Computed values

crystal  space group  system  theory  remark  result
Ca$_2$GeS$_4$  #4  arsenic atom occupying a sulfur lattice site ($\mathrm{As_{S}}$) (site 3 of 4), 1 in every 16 substituted  HSE06  -  theoretical width of the largest electronic gap close to E$_F$ 1.516 eV; theoretical E$_{gap}$ (HOMO-LUMO) 1.516 eV; total spin magnetic moment of the cell 1 μB; max. atomic spin moment m$_s$ 0.397 μB
Au$_2$PdSn(100) slab  #119  film 4.1 angstroms in thickness  HSE06  doubtful  work function φ 4.55 eV
Sn$_2$Ge$_{11}$Si$_3$  #6  neutral antisite silicon on the germanium sublattice ($\mathrm{Si_{Ge}}$) (site 5 of 11), periodic cell with 32 atoms  AM05  doubtful: the k-points may have missed a band edge, or a crossing of bands  theoretical E$_{gap}$ (HOMO-LUMO) 0.103 eV
CeOsSi3  I4mm  -  r²SCAN+rVV10  -  theoretical bandgap energy 0.00 eV
KRhSe2  P-3m1  (10-10) surface, 16.5 Å film  LAK  -  valence band maximum below the vacuum level 3.38 eV
InAlSe2  C2/c  -  HSE06  -  theoretical bandgap energy 0.96 eV
wurtzite-derived Mg$_2$SbN$_3$(100) slab  #36  film 15.4 angstroms in thickness  HSE12  -  electron affinity 2.68 eV
Hf$_4$InGa  #124  -  r²SCAN  -  a-axis lattice constant 6.837 angstrom; lattice parameter c 5.373 angstrom
La$_6$YAl  #123  neutral aluminum vacancy ($\mathrm{V_{Al}}$), 32-atom supercell, referenced to the pure elements  SevenNet-l3i5 (machine-learned potential)  -  formation energy 1.10 eV
AgCu(11-20) slab  #166  film 4.1 angstroms in thickness  PBEsol  -  γ$_{surf}$ 1.36 J/m2
Ba$_3$CaRu$_2$O$_9$  #194  bismuth atom occupying a ruthenium lattice site ($\mathrm{Bi_{Ru}}$), 1 in every 4 substituted  r²SCAN  not the ground state  substitution energy E$_{sub}$ 1.08 eV
Ti$_2$TaRu$_6$Al$_3$  #164  -  r²SCAN  -  DOS within ~0.4 eV of E$_F$ 0.663 states/eV per atom
HfPd$_5$Cu$_2$  #12  neutral palladium vacancy ($\mathrm{V_{Pd}}$) (next to 4 Cu, 2 Hf and 6 Pd), periodic cell with 32 atoms  PBEsol  -  DOS within ~0.4 eV of E$_F$ 0.295 states/eV per atom
InGa$_3$Al$_4$As$_8$  #5  neutral antisite aluminum on the gallium sublattice ($\mathrm{Al_{Ga}}$) (site 1 of 2), periodic cell with 32 atoms  GW (G0W0 from r²SCAN)  -  theoretical width of the largest electronic gap close to E$_F$ 1.808 eV; theoretical E$_{gap}$ (HOMO-LUMO) 1.808 eV
In$_3$GaPSb$_3$(11-20) slab  #160  film 11.1 angstroms in thickness  PBEsol  -  valence band maximum below the vacuum level 4.66 eV
IrSbAs  -  (001) film, about 9 Å thick (on the ordered crystal's own axes), with P for the outermost As  mBEEF  -  DOS within ~0.2 eV of E$_F$ 0.415 states/eV per atom
HfRu$_2$In  #123  -  MS0  -  DOS within ~0.4 eV of E$_F$ 0.612 states/eV per atom
Pb$_3$CdSSe$_3$(010) slab  #8  film 8.4 angstroms in thickness  HSE06  -  electron affinity 3.04 eV
Cd$_5$S$_3$Te$_2$(100) slab  #44  film 6.5 angstroms in thickness  r²SCAN  -  valence band maximum below the vacuum level 5.87 eV
La$_2$IrPd(110) slab  #123  film 7.6 angstroms in thickness  HSE06  -  theoretical bandgap energy 0.00 eV
RbScIn$_2$Cl$_6$  #146  zinc atom occupying an indium lattice site ($\mathrm{Zn_{In}}$) (site 2 of 2), 1 in every 6 substituted  HSE06  doubtful  theoretical width of the largest electronic gap close to E$_F$ 1.144 eV
NiCO$_5$  #1  -  r²SCAN  doubtful: it includes the strain energy of another functional's geometry  enthalpy of formation -0.82 eV/atom
Hf$_3$TiSe$_8$  -  neutral selenium vacancy ($\mathrm{V_{Se}}$) (site 2 of 4) in a sheet, 36-atom supercell, referenced to the pure elements  HSE06  doubtful: it includes the strain energy of another functional's geometry  formation energy 2.33 eV
YZnRhGe$_2$(100) slab  #119  film 8.0 angstroms in thickness  HSE06  doubtful  work function φ 3.66 eV
CaCu$_2$Sb$_2$O$_4$Se$_2$  #139  neutral native selenium interstitial ($\mathrm{Se_{i}}$), periodic cell with 44 atoms  r²SCAN+D3(BJ)  -  DOS within ~0.4 eV of E$_F$ 0.267 states/eV per atom
BaPt2Zn2  I4/mmm  (100) surface, 6.5 Å film  HSE12s  doubtful  work function φ 3.53 eV
ScCu$_2$Ga$_3$  #191  -  r²SCAN  -  DOS within ~0.4 eV of E$_F$ 0.281 states/eV per atom
Sb$_4$Te$_3$  #166  hafnium atom occupying an antimony lattice site ($\mathrm{Hf_{Sb}}$) (6-fold site), 1 in every 16 substituted  PET-OMat-S (machine-learned potential)  -  substitution energy E$_{sub}$ -1.35 eV
YRh$_2$Bi$_2$  #59  -  HSE06  -  DOS within ~0.2 eV of E$_F$ 0.443 states/eV per atom
Co$_3$Pd  #123  -  r²SCAN+rVV10  -  DOS within ~0.4 eV of E$_F$ 0.790 states/eV per atom; spin polarization near the Fermi level -64.53 %; max. atomic spin moment m$_s$ 2.077 μB
WIr3  Pmmn  -  r²SCAN+SOC  doubtful: it includes the strain energy of another functional's geometry  enthalpy of formation -0.33 eV/atom
Ca$_3$Mg$_4$Y$_2$  -  (0001)-oriented film, thickness ≈ 10 Å, indices referred to the ordered cell  PBEsol  -  a-axis lattice constant 5.477 angstrom; average distance from each atom to its closest neighbor 3.255 angstrom; thickness d from the bottommost to the topmost atom 8.787 angstrom